First-principles data

| Crystal | Space group | System | Method | Remark | Result |
|---|---|---|---|---|---|
| IGZO | P2/m | antisite Zn on the Ga sublattice, Ga and Zn ordered in rows, charge +1, spin 1, about Cs symmetry, nucleus: Ga with 5 O at 1.85 to 2.15 Å, 1.93 Å from the atom with the most spin, mean of 2 alike | HSE06 | the sign means little, as η is near 1 | ⁶⁹Ga quadrupolar coupling constant CQ 18.3 MHz; EFG asymmetry parameter η 0.97 |
| gallium nitride | - | N vacancy paired with Mg substituting for Ga, charge +1, spin 1/2, about Cs symmetry, nucleus: Ga with 3 N at 1.89 to 1.90 Å, with the most spin, mean of 2 alike | r2SCAN on HSE06 geometries | this charge is never the stable one | ⁶⁹Ga quadrupolar coupling constant CQ 76.0 MHz; spin density integrated over the atom's Voronoi cell 0.173 electrons |
| β-gallium oxide | - | Ni substituting for Ga, charge 0, spin 1/2, on the Ga site with 6 O at a mean 2.00 Å, about C1 symmetry, nucleus: Ga with 4 O at 1.81 to 1.87 Å, 3.37 Å from the atom with the most spin | HSE06 | - | ⁶⁹Ga quadrupolar coupling constant CQ -17.7 MHz; EFG asymmetry parameter η 0.80; spin density integrated over the atom's Voronoi cell 0.003 electrons; s-projected spin magnetization within the atom's PAW sphere 0.001 electrons; Np↑ − Np↓ in the atom's PAW sphere 0.001 electrons; d contribution to the site's PAW-sphere spin magnetisation 0.001 electrons |
| α-quartz SiO2 | P3221 | Ga on Si's site next to P on Si's site, charge -1, spin 1/2, about C1 symmetry, nucleus: Ga with 4 O at 1.79 to 1.83 Å, part of the defect, 3.14 Å from the atom with the most spin | PBEsol on HSE06 geometries | this charge is never the stable one | ⁶⁹Ga quadrupolar coupling constant CQ 12.0 MHz; spin density integrated over the atom's Voronoi cell 0.001 electrons |